Calculated properties

Al(Me-amd)Cl adsorbed on Al/Ir-terminated IrAl(110) (Me-amd: N,N'-dimethylacetamidinate) was studied in rev-vdW-DF2, where its d_Al–N of the adsorbed species equals 2.02 Å and its d_Al–Cl of the adsorbed species equals 2.15 Å.

Within rev-vdW-DF2, Al(CH3CH(CH2)CH3)2(N(CH3)2) adsorbed on Al-terminated Al3Ta(110) is found to have a d_Al–N of the adsorbed species of 2.02 Å and a longest C–N bond in the adsorbed species of 1.48 Å.